DFT results

Compound & Symmetry & Case & Method & Remark & Result \\
\hline
Mg$_{2}$O$_{3}$Zn & No. 71 & - & r²SCAN+rVV10 & - & density 4.80 g/cm³; energy above competing phases 22 meV/atom; cohesive energy 4.86 eV/atom \\
ordered Hf$_{0.25}$Ti$_{0.75}$O$_{2}$ (111) surface & No. 21 & - & r²SCAN+rVV10 & - & surface energy 0.99 J/m² \\
S$_{2}$Sc$_{4}$Te & No. 63 & - & r²SCAN & - & shear modulus 35 GPa; Young's modulus 93 GPa \\
CuHf$_{3}$InPt$_{2}$Sn$_{2}$ (101) surface & No. 44 & - & r²SCAN & - & surface energy 1.70 J/m² \\
Sm(HCO2)3 & R3m & (11-20) surface & band alignment in G0W0 (on r²SCAN's bands) & 4f levels left out & ionisation energy by G0W0 at the most stable face 8.76 eV; electron affinity by G0W0 at the most stable face 1.06 eV \\
PSe$_{2}$Ti$_{2}$ (0001) surface & No. 164 & - & r²SCAN & - & surface energy 0.05 J/m² \\
AlCdCuTe$_{3}$ & No. 8 & - & r²SCAN+rVV10 & - & binding energy of a hydrogen-like donor 15.9 meV; orbital radius of a hydrogen-like donor 42.5 Å; static permittivity that screens a point charge 10.6 \\
Cs$_{3}$Hf$_{12}$N$_{16}$ & No. 166 & - & r²SCAN+rVV10 & - & formation energy -1.74 eV per atom \\
Ca14Ac7P6NI28 & P3 & - & HSE06 & - & calculated band gap 2.90 eV \\
Bi6Zn2Te4Se2S5 & P-3m1 & - & r²SCAN+rVV10 & - & net magnetic moment 0.00 μB per atom \\
PdTaW$_{2}$ (221) surface & No. 131 & - & r²SCAN & - & work function 4.18 eV \\
Sc8Zr16AuC20SCl6 & P3m1 & - & r²SCAN & - & formation energy -1.20 eV per atom \\